First-principles data

[rev-vdW-DF2] Mg_Si defect 1.9 Å beneath the Co/Si-terminated (110) surface of CoSi2 (remark: this method missed its lab check on pure metals): substitutional formation energy E_form (Mg supplied by solid magnesium, Si removed to solid silicon) = 1.25 eV, energy change on moving the impurity to this site from an equivalent site 3.8 Å below the surface = 0.12 eV
[BEEF-vdW on rescaled rev-vdW-DF2 geometries] Rh in place of one Pd atom in the top plane of the Pd(111) surface (remark: the same calculation in rev-vdW-DF2 missed its lab check on pure metals): substitutional formation energy E_form (Rh supplied by solid rhodium, Pd removed to solid palladium) = 0.60 eV, energy change on moving the impurity to this site from an equivalent site 4.5 Å below the surface = 0.31 eV